First-principles data

HSE predicts that Rh2Ni7 (Fmmm) (remark: doubtful: the cell isn't fully relaxed) has a DOS within ~0.2 eV of EF of 0.303 states/eV per atom, a degree of spin polarisation around EF of -30.04 % and a largest local magnetic moment (spin contribution) of 1.126 Bohr magnetons.